DFT results

r2SCAN predicts that CmRhIr (space group Imma) has a mean Bader basin volume (Cm) of 18.0 Å³, a mean Bader basin volume (Rh) of 16.9 Å³ and a mean Bader basin volume (Ir) of 19.2 Å³.